Calculated properties

## thermal ALD Ru from Ru(dmpd)2 with successive O2 and H2 exposures on Ru(10-15), doses: 10 Pa for 2 s then 100 Pa for 10 s then 100 Pa for 10 s, with 5 s purges, dmpd: 2,4-dimethylpentadienyl
a mean-field microkinetic model on r2SCAN+rVV10//rev-vdW-DF2 (worse than guessing on published processes) results
remark: this model missed its lab check; every site acts as a step edge in the model; the precursor already loosens a ligand as it lands; the model has no sink for the precursor's carbon, so any that stays limits growth; no sign that the precursor is stable; the window has gaps
highest temperature of the ALD window, scanned from 50 to 400 °C: 400 °C

## Rh growth on Rh(100) by thermal ALD, half-cycle A: Rh(CH2CHCH2)(CO)2, half-cycle B: O3, doses: 10 Pa for 2 s then 100 Pa for 10 s, with 5 s purges
a mean-field microkinetic model on r2SCAN+rVV10//rev-vdW-DF2 (worse than guessing on published processes) results
remark: this model missed its lab check; the model has no sink for the precursor's carbon, so any that stays limits growth; no sign that the precursor is stable; saturation is unsure, as dense layers rebuild the surface
highest temperature of the ALD window, scanned from 50 to 400 °C: 400 °C